DFT results

DFT-r2SCAN run on Ni12VTi3 [P4/mmm] finished: (ρλ)_max (worst transport axis) = 55.6 ×10⁻¹⁶ Ω m², spin polarization P of the electric current = -14 %
DFT-r2SCAN run on Ga3Pt5 [Cmmm] finished: (ρλ)_max (worst transport axis) = 30.9 ×10⁻¹⁶ Ω m²
DFT-r2SCAN run on YScMg2Au4 [R-3m] finished: (ρλ)_max (worst transport axis) = 12.9 ×10⁻¹⁶ Ω m²
DFT-r2SCAN run on NiRuIr [Ama2] finished: (ρλ)_max (worst transport axis) = 10.3 ×10⁻¹⁶ Ω m²
DFT-r2SCAN run on ZnAg4 [I4/mmm] finished: (ρλ)_max (worst transport axis) = 9.67 ×10⁻¹⁶ Ω m²
DFT-r2SCAN run on CoNi2Sb [P4/mmm] finished: (ρλ)_max (worst transport axis) = 14.4 ×10⁻¹⁶ Ω m², spin polarization P of the electric current = 93 %
DFT-r2SCAN run on AlFe8NbTa2 [P3m1] finished: (ρλ)_max (worst transport axis) = 21.5 ×10⁻¹⁶ Ω m², spin polarization P of the electric current = -16 %
DFT-r2SCAN run on Cu8TeS4 [Cm] finished: (ρλ)_max (worst transport axis) = 242 ×10⁻¹⁶ Ω m²
DFT-r2SCAN run on GaSc2N [R-3m] finished: (ρλ)_max (worst transport axis) = 17.9 ×10⁻¹⁶ Ω m²
DFT-r2SCAN run on TiNb4Mo [P-3m1] finished: (ρλ)_max (worst transport axis) = 6.45 ×10⁻¹⁶ Ω m²
DFT-r2SCAN run on PtIrMgB [Amm2] finished: (ρλ)_max (worst transport axis) = 25.8 ×10⁻¹⁶ Ω m²
DFT-r2SCAN run on Sn4In3Mg2 [C2/m] finished: (ρλ)_max (worst transport axis) = 32.0 ×10⁻¹⁶ Ω m²
DFT-r2SCAN run on IrNi3Mg2Si4 [P-4m2] finished: (ρλ)_max (worst transport axis) = 30.4 ×10⁻¹⁶ Ω m²
DFT-r2SCAN run on InPt9Zr2 [P4/mmm] finished: (ρλ)_max (worst transport axis) = 31.6 ×10⁻¹⁶ Ω m²
DFT-r2SCAN run on YAu2Ga2 [P4/nmm] finished: (ρλ)_max (worst transport axis) = 14.8 ×10⁻¹⁶ Ω m²
DFT-r2SCAN run on In2AgSc [P4/mmm] finished: (ρλ)_max (worst transport axis) = 12.3 ×10⁻¹⁶ Ω m²
DFT-r2SCAN run on LaMgTl [P-62m] finished: (ρλ)_max (worst transport axis) = 493 ×10⁻¹⁶ Ω m²
r2SCAN+rVV10 run on MnAgP2Se6 [C2] finished: (ρλ)_max (worst transport axis) = 75.0 ×10⁻¹⁶ Ω m², spin polarization P of the electric current = 100 %
DFT-r2SCAN run on ScFe2C2 [Fddd] finished: (ρλ)_max (worst transport axis) = 20.9 ×10⁻¹⁶ Ω m², spin polarization P of the electric current = 4 %
DFT-r2SCAN run on BaSrCu4 [Immm] finished: (ρλ)_max (worst transport axis) = 25.8 ×10⁻¹⁶ Ω m²
DFT-r2SCAN run on CrSi2 [I4/mmm] finished: (ρλ)_max (worst transport axis) = 138 ×10⁻¹⁶ Ω m²
DFT-r2SCAN run on Zn3Mg2Sc [P4/mmm] finished: (ρλ)_max (worst transport axis) = 13.4 ×10⁻¹⁶ Ω m², spin polarization P of the electric current = -10 %
DFT-r2SCAN run on Au6CuPd2 [C2/m] finished: (ρλ)_max (worst transport axis) = 13.4 ×10⁻¹⁶ Ω m²
DFT-r2SCAN run on InPdTi2 [P4/mmm] finished: (ρλ)_max (worst transport axis) = 36.4 ×10⁻¹⁶ Ω m²